According to r2SCAN, CuY<sub>2</sub>Se (space group Cmcm) has a mean Bader basin volume (Y) of 17.1 Å³, a mean Bader basin volume (Cu) of 27.2 Å³ and a mean Bader basin volume (Se) of 30.8 Å³.
According to r2SCAN, Au<sub>2</sub>B<sub>2</sub>SeS<sub>3</sub> (space group C2) has a mean Bader basin volume (Au) of 21.3 Å³, a mean Bader basin volume (B) of 4.8 Å³, a mean Bader basin volume (Se) of 21.6 Å³ and a mean Bader basin volume (S) of 20.0 Å³.
At the r2SCAN level, In<sub>3</sub>Pd<sub>2</sub>La<sub>3</sub> (space group P-62m) shows a mean Bader basin volume (La) of 23.2 Å³, a mean Bader basin volume (Pd) of 25.8 Å³ and a mean Bader basin volume (In) of 30.5 Å³.
At the r2SCAN level, GaCuSc<sub>4</sub> (space group Cm) shows a mean Bader basin volume (Sc) of 16.8 Å³, a mean Bader basin volume (Cu) of 27.5 Å³ and a mean Bader basin volume (Ga) of 29.8 Å³.
According to r2SCAN, Sr<sub>6</sub>N<sub>3</sub>Br<sub>2</sub>F (space group P-3m1) has a mean Bader basin volume (Sr) of 19.0 Å³, a mean Bader basin volume (N) of 22.5 Å³, a mean Bader basin volume (Br) of 35.8 Å³ and a mean Bader basin volume (F) of 17.4 Å³.
At the r²SCAN+rVV10 level, Na<sub>4</sub>Cd<sub>3</sub>(CO<sub>3</sub>)<sub>4</sub>(OH)<sub>2</sub> (space group P2<sub>1</sub>/c) shows a mean Bader basin volume (Na) of 8.1 Å³, a mean Bader basin volume (Cd) of 14.4 Å³, a mean Bader basin volume (H) of 1.7 Å³, a mean Bader basin volume (C) of 3.0 Å³ and a mean Bader basin volume (O) of 14.6 Å³.
At the r2SCAN level, calcium sulfate (space group Pmn2<sub>1</sub>) shows a mean Bader basin volume (Ca) of 12.2 Å³, a mean Bader basin volume (S) of 3.4 Å³ and a mean Bader basin volume (O) of 15.3 Å³.
At the r²SCAN+rVV10 level, copper(I) bromide-IV (space group P4/nmm) shows a mean Bader basin volume (Cu) of 13.3 Å³ and a mean Bader basin volume (Br) of 29.3 Å³.
According to r2SCAN, InCoLa<sub>3</sub> (space group R-3c) has a mean Bader basin volume (La) of 26.8 Å³, a mean Bader basin volume (Co) of 19.5 Å³ and a mean Bader basin volume (In) of 48.7 Å³.
At the r²SCAN+rVV10 level, CrScK<sub>2</sub>Se<sub>4</sub> (space group P2/m) shows a mean Bader basin volume (K) of 20.6 Å³, a mean Bader basin volume (Sc) of 10.7 Å³, a mean Bader basin volume (Cr) of 11.3 Å³ and a mean Bader basin volume (Se) of 33.1 Å³.
At the r2SCAN level, BeZn<sub>4</sub>S<sub>5</sub> (space group I-4m2) shows a mean Bader basin volume (Zn) of 12.9 Å³, a mean Bader basin volume (Be) of 2.2 Å³ and a mean Bader basin volume (S) of 26.2 Å³.
According to r2SCAN, W2Co3P (space group P63/mmc) has a mean Bader basin volume (W) of 13.7 Å³, a mean Bader basin volume (Co) of 9.9 Å³ and a mean Bader basin volume (P) of 12.4 Å³.
At the r2SCAN level, Sr16Ru15O48 (space group P-1) shows a mean Bader basin volume (Sr) of 15.3 Å³, a mean Bader basin volume (Ru) of 10.3 Å³ and a mean Bader basin volume (O) of 11.9 Å³.
At the r2SCAN level, GaCdSm (space group P-62m) shows a mean Bader basin volume (Sm) of 20.7 Å³, a mean Bader basin volume (Cd) of 23.5 Å³ and a mean Bader basin volume (Ga) of 24.4 Å³.
According to r2SCAN, SrAgAl2Si (space group Imm2) has a mean Bader basin volume (Sr) of 18.8 Å³, a mean Bader basin volume (Ag) of 24.8 Å³, a mean Bader basin volume (Al) of 15.4 Å³ and a mean Bader basin volume (Si) of 29.7 Å³.
According to r2SCAN, PdIrSrGe<sub>2</sub> (space group P4/nmm) has a mean Bader basin volume (Sr) of 17.4 Å³, a mean Bader basin volume (Ir) of 24.7 Å³, a mean Bader basin volume (Pd) of 20.6 Å³ and a mean Bader basin volume (Ge) of 17.0 Å³.
At the r²SCAN+rVV10 level, C12H12BIN2O3 (space group P-1) shows a mean Bader basin volume (C) of 10.4 Å³, a mean Bader basin volume (H) of 4.9 Å³, a mean Bader basin volume (B) of 2.0 Å³, a mean Bader basin volume (O) of 18.0 Å³, a mean Bader basin volume (N) of 15.3 Å³ and a mean Bader basin volume (I) of 47.8 Å³.
At the r2SCAN level, Ga<sub>2</sub>V<sub>3</sub>HfN<sub>2</sub> (space group P3m1) shows a mean Bader basin volume (Hf) of 13.3 Å³, a mean Bader basin volume (V) of 9.8 Å³, a mean Bader basin volume (Ga) of 18.9 Å³ and a mean Bader basin volume (N) of 10.3 Å³.
According to r2SCAN, Y<sub>5</sub>La<sub>6</sub>Ca (space group C2/m) has a mean Bader basin volume (Ca) of 18.7 Å³, a mean Bader basin volume (La) of 39.5 Å³ and a mean Bader basin volume (Y) of 35.8 Å³.
According to r2SCAN, Ir<sub>7</sub>Y<sub>2</sub> (space group R-3m) has a mean Bader basin volume (Y) of 14.1 Å³ and a mean Bader basin volume (Ir) of 18.4 Å³.
At the r2SCAN level, PdLi<sub>2</sub>F<sub>6</sub> (space group P4<sub>2</sub>/mnm) shows a mean Bader basin volume (Li) of 2.9 Å³, a mean Bader basin volume (Pd) of 10.3 Å³ and a mean Bader basin volume (F) of 13.3 Å³.
According to r²SCAN+rVV10, Sr<sub>2</sub>AgTlI<sub>6</sub> (space group R3) has a mean Bader basin volume (Tl) of 32.7 Å³, a mean Bader basin volume (Ag) of 21.5 Å³, a mean Bader basin volume (Sr) of 20.8 Å³ and a mean Bader basin volume (I) of 53.1 Å³.
According to r2SCAN, Ir<sub>5</sub>Co<sub>3</sub> (space group Cmmm) has a mean Bader basin volume (Co) of 9.5 Å³ and a mean Bader basin volume (Ir) of 15.3 Å³.
At the r²SCAN+rVV10 level, C<sub>19</sub>H<sub>14</sub>FN<sub>3</sub>O<sub>3</sub> (space group P-1) shows a mean Bader basin volume (C) of 9.9 Å³, a mean Bader basin volume (H) of 6.1 Å³, a mean Bader basin volume (O) of 14.7 Å³, a mean Bader basin volume (N) of 14.0 Å³ and a mean Bader basin volume (F) of 16.3 Å³.